{"compound": "isolated Ge adatom on the bare Si–O–Si-reconstructed α-quartz SiO2(0001) slab", "method": "transition-state theory on HSE06//r²SCAN+rVV10 with r²SCAN+rVV10's prefactor", "remark": "the same calculation in r2SCAN+rVV10 missed its lab check on barriers; the prefactor is assumed, and may be tenfold off", "rate per path of hopping in the second easiest direction (25 °C) [s⁻¹]": 2.6e+10, "rate per path of hopping in the second easiest direction (100 °C) [s⁻¹]": 6.6e+10}
{"compound": "single Al atom adsorbed on W(211)", "method": "transition-state theory on RPBE with PBEsol's prefactor", "remark": "the same calculation in r2SCAN+rVV10 missed its lab check on barriers", "rate per path of hopping in the second easiest direction (25 °C) [s⁻¹]": 2e-14, "rate per path of hopping in the second easiest direction (100 °C) [s⁻¹]": 4.3e-09, "rate per path of hopping in the second easiest direction (250 °C) [s⁻¹]": 0.0053, "rate per path of hopping in the second easiest direction (400 °C) [s⁻¹]": 13}
{"compound": "lone Fe adatom on the bare (010) face of NiSi (space group No. 62 in the Pnma setting, b shortest)", "method": "transition-state theory on rev-vdW-DF2 with r²SCAN+rVV10's prefactor", "remark": "the same calculation in r2SCAN+rVV10 missed its lab check on barriers; probably depends on the cell's size; functionals disagree on its spin; the thin slab distorts; the surface is metastable, as it has a lower form", "rate per path of hopping in the second easiest direction (25 °C) [s⁻¹]": 1.8e-20, "rate per path of hopping in the second easiest direction (100 °C) [s⁻¹]": 6.4e-14, "rate per path of hopping in the second easiest direction (250 °C) [s⁻¹]": 1.9e-06, "rate per path of hopping in the second easiest direction (400 °C) [s⁻¹]": 0.026}
{"compound": "a single Al adatom on Cu(110) under 3% of biaxial tension", "method": "transition-state theory on r²SCAN+rVV10", "remark": "not checked against measurements; the adatom is metastable, as it's lower once it enters or rearranges the surface", "rate per path of hopping in the second easiest direction (25 °C) [s⁻¹]": 4.9e-07, "rate per path of hopping in the second easiest direction (100 °C) [s⁻¹]": 0.0033, "rate per path of hopping in the second easiest direction (250 °C) [s⁻¹]": 75, "rate per path of hopping in the second easiest direction (400 °C) [s⁻¹]": 20000}